DFT results

At the HSE06 level, Ag2Br4Sn (I4/mmm, no. 139) (remark: or more) shows a hole mass in HSE06, in the heaviest direction of 50 mₑ.
According to HSE06, AgBr3GaH2Si3 (P-1, no. 2) (carriers: holes) (remark: or more) has a hole mass in HSE06, in the heaviest direction of 50 mₑ.
At the HSE06 level, AgGaSi3H2Cl3 (P-1) (carriers: holes) (remark: or more) shows a hole mass in HSE06, in the heaviest direction of 50 mₑ.
According to HSE06, AlSiCN (Pmn21) (carriers: holes) (remark: or more) has a hole mass in HSE06, in the heaviest direction of 50 mₑ.